Computed values

According to DFT (PBEsol), TaNbC (11-20) (space group P3m1) (7.8 Å slab) has an E_surf of 3.54 J/m2.

At the HSE06@PBE level, ordered In0.75Al0.25N (11-20) (space group P3m1) (5.1 Å slab) shows a theoretical band gap of 1.41 eV.

At the DFT-LDA level, AgSb2AlSe5 (space group P3m1) (remark: doubtful: it includes the strain energy of another functional's geometry) shows a heat of formation of -0.32 eV atom⁻¹.

At the DFT (PBE) level, La4S5O (space group Cm) shows a hole eff. mass (directional harmonic avg.) of 0.727 mₑ, a GH of 23.65 GPa, a polycrystalline Young's modulus (Hill) of 63.00 GPa, a νH of 0.332 and a polycrystalline longitudinal elastic wave velocity vl of 4.463 km/s.

At the HSE06@PBE level, a neutral In antisite on the Ga site (InGa) (site 1 of 2) in ordered In0.5GaAl0.5O3 (space group R3) (simulation box of 40 atoms) shows a theoretical widest gap in the density of states around EF of 4.252 eV and a theoretical HOMO-LUMO gap of 4.252 eV.

According to DFT (PBEsol), S-site Br (BrS) (6-fold site) in a sheet of GeBi2S2Te2 (1 out of 8) has a unit-cell parameter a of 4.118 angstrom, a vertical height h between the lowest and highest atoms of 10.64 angstrom, a mean distance between the dopant and its 6 nearest neighbours of 3.134 angstrom and a relative change in area per atom of 1.359 %.

According to DFT (PBEsol), hexagonal Ni3Sn (0001) (8.4 Å slab) (remark: doubtful) has an average DOS within approximately ±0.2 eV of the Fermi level of 0.913 states/eV per atom.

According to WC, rock-salt YAs (space group Fm-3m) has an average DOS within approximately ±0.2 eV of the Fermi level of 0.114 states/eV per atom.

At the r2SCAN meta-GGA level, Al-site Ge (GeAl) (next to 8 Al and 4 Ga) in ordered Ga0.5Al0.5 (space group Pm) (1 out of 16) (remark: doubtful) shows an average DOS within approximately ±0.4 eV of the Fermi level of 0.300 states/eV per atom.

At the DFT (PBEsol) level, ordered RbMgBr1.5I1.5 (space group P-6m2) shows a conduction-band effective mass of 0.29 mₑ.

According to r2SCAN meta-GGA, CsHgF3 (space group P4/mmm) (at a (001) biaxial strain of +2%) has a theoretical widest gap in the density of states around EF of 1.062 eV and a theoretical HOMO-LUMO gap of 1.062 eV.

At the DFT (PBEsol) level, the (100) surface of LiFeP (space group P4/nmm) (5.5 Å film) (remark: doubtful) shows an electron work function of 4.33 eV.

According to DFT (PBEsol), the (10-10) surface of CrFe2 (space group P-3m1) (10.3 Å film) has an E_surf of 3.33 J/m2.

According to DFT (PBEsol), ordered Ta0.5Nb0.5C (space group P-6m2) has an electronic density of states at the Fermi level N(EF) of 0.439 states/eV per atom and a ⟨vF⟩ of 6.221 10⁵ m/s.

At the TPSS level, C substituting for N in γ-Ge3N4 (space group Fd-3m) (1 in 16) (remark: doubtful: it includes the strain energy of another functional's geometry) shows a substitution energy of 2.86 eV.

According to DFT (PBEsol), OsSbSe (space group P21/c) has a unit-cell parameter a of 6.382 angstrom, a b lattice parameter of 6.307 angstrom, a cell parameter along the c axis of 6.425 angstrom, a theoretical density of 10.91 g/cm^3, a nearest-neighbor distance averaged over all atoms of 2.506 angstrom and a lattice parameter β (conventional cell) of 113.0 deg. Experimentally, OsSbSe (P21/c) has a density of 10.89 g/cm³ (arsenopyrite type, 298 K, X-ray density).

At the vdW-DF-C09 level, RuCo2 (space group P-3m1) (remark: doubtful: it includes the strain energy of another functional's geometry) shows a heat of formation of 0.20 eV atom⁻¹.

According to DFT (PBEsol), ordered CdTe0.5S0.5 (space group P-4m2) (remark: doubtful: it includes the strain energy of another functional's geometry) has an excess enthalpy over a mechanical mixture of F-43m CdTe and F-43m CdS of 37.84 meV atom⁻¹.

At the DFT (PBE) level, Li-site Mg (MgLi) in Li3Ag (space group P63/mmc) (1 out of 18) (remark: doubtful: it includes the strain energy of another functional's geometry) shows a substitution energy of -0.14 eV.

At the DFT (PBEsol) level, the (0001) surface of Li2MgPb (space group P63/mmc) (17.3 Å film) shows an E_surf of 0.33 J/m2.

According to DFT (PBEsol), BeZn2S2Se (space group P3m1) has a theoretical band gap of 2.02 eV.

According to DFT (PBEsol), ordered Al0.25In0.5Ga0.25Te (space group I422) has a theoretical density of 6.232 g/cm^3, a nearest-neighbor distance averaged over all atoms of 2.972 angstrom, a unit-cell parameter a of 7.973 angstrom, a cell parameter along the c axis of 7.014 angstrom, an avg. distance from In to its 4 NNs of 2.838 angstrom and an avg. distance from Al to its 4 NNs of 3.371 angstrom.

According to RPBE, BeGeAs2 (11-20) (space group R3m) (3.9 Å slab) has a CBM depth below vacuum of 4.28 eV.

According to DFT (PBE), a neutral Mg vacancy (VMg) (next to 3 S and 1 Te) in ordered MgS0.5Se0.25Te0.25 (space group P3m1) (32-atom cell, chemical potentials of the pure elements) has an E_f of 4.52 eV.